DFT results

r2SCAN predicts that K2Zn(NH2)4 (potassium ammonozincate) (space group P2_1/c) has a volume of 10.8 Å³ per atom. PBEsol gives ZrTi3 (space group P63/mmc) a volume of 18.2 Å³ per atom.